First-principles data

rhombohedral Ru2RhCoAl4 (No. 160)
functional: DFT (PBEsol)
density of states within about 0.4 eV of the Fermi level: 0.576 states/eV per atom

VIr3 (Pm-3m)
functional: r²SCAN+SOC
density of states within about 0.4 eV of the Fermi level: 0.614 states/eV per atom

tetragonal MgLaAgSi2 (No. 119)
functional: DFT (PBEsol)
density of states within about 0.4 eV of the Fermi level: 0.408 states/eV per atom

hexagonal HfZrSnN (No. 187), neutral vacant hafnium site, 32 atoms/cell
functional: r2SCAN meta-GGA
density of states within about 0.4 eV of the Fermi level: 0.389 states/eV per atom